Calculated properties

Crystal & System & Theory & Remark & Result \\
\hline
amorphous SiO2 of low density & one CO molecule & r2SCAN on r2SCAN+rVV10 geometries & not checked against measurements; the glass is a bond-switching model & barrier to permeation (highest point of the easiest path through the glass, relative to the free gas, median over 5 cells) 0.07 eV; barrier to diffusion (highest point of the easiest path through the glass, relative to the lowest site, median over 5 cells) 0.19 eV \\
Si$_{27}$C$_{18}$O$_{45}$H$_{54}$ model of porous organosilicate glass (SiCOH) with two methyls for every three silicon atoms & one He atom, at the limiting aperture of a single model cell, centered 2.62 Å from the closest atom of the undeformed glass, with a nearest contact of 2.72 Å from diffusant He to network H & r2SCAN+rVV10 & not checked against measurements; the glass is a bond-switching model & barrier to permeation (highest point of the easiest path through the glass, relative to the free gas) -0.02 eV; barrier to diffusion (highest point of the easiest path through the glass, relative to the lowest site) 0.01 eV; zero-point correction to the barrier to permeation 0.01 eV \\